Zn2SSe [P3m1], +1% biaxial strain in the (0001) plane by PBEsol => lowest Γ-point phonon frequency excluding acoustic modes (imaginary reported as negative) 57.78 cm^-1, average electronic part of the relative permittivity 6.619